Calculated properties

Al1 Cs1 H2 [Cmcm] by DFT (LDA) -> calculated energy gap 0.78 eV
Ge2 La1 Pt2 Sc1 [P-3m1] by DFT-r2SCAN -> ρλ product along [001] 19.64 10⁻¹⁶ Ω m²
C1 Fe2 Ga2 Y1 [P4/mmm] by DFT-r2SCAN -> unit cell dimension a 3.828 Å, lattice parameter c 5.500 Å, ρ 7.252 g/cc, average nearest-neighbor distance 2.225 Å, distance from carbon to the closest atom in its first coordination shell 1.914 Å, longest C–neighbour distance in the first coordination sphere 1.914 Å
B2 Ga1 P2 Sb1 [P3m1] by AK13 (remark: doubtful) -> average ε∞ 9.584, long-wavelength index of refraction (isotropic average) 3.096